r²SCAN+rVV10 with HSE06 band edges gives F_Se in BaAg₂SnSe₄ (I222) (in the growth that favours it most) a formation energy ΔE_f with the Fermi level at the center of the bandgap of 1.58 eV.
hybrid DFT (HSE06) gives MgP₂(100) surface (P4₃2₁2) (2 P termination above Mg, from the bulk band edges) an electron affinity (EA) of 3.6 eV.
r²SCAN with HSE06 band edges predicts that Al_Mg in olivine-type Mg₂GeS₄ (site 4a at 0 0 0) has a number of unpaired electrons in the +1 charge state of 0.00, a number of unpaired electrons in the 0 charge state of 1 and a number of unpaired electrons in the -1 charge state of 0.00.
DFT (r2SCAN) gives the (011) surface of CaAg2 (Imma) (ending in Ag over CaAg) a work function Φ of 3.5 eV.